[r²SCAN+SOC] Bi6La3SbAs2 (space group C2/m), +1% equibiaxial strain in (010): N(E) within ~0.4 eV of EF = 0.598 states/eV per atom